wurtzite GaN doped with 25% B on the cation sites, stress-free, one quasi-random Ga36B12N48 cell, single domain
functional: DFT (r2SCAN)
remark: not checked against measurements
piezoelectric modulus e33: -0.10 C/m²
piezoelectric modulus e31: -0.34 C/m²
piezoelectric modulus e15: -0.15 C/m²
effective piezoelectric stress coefficient e31,f of a clamped film: -0.31 C/m²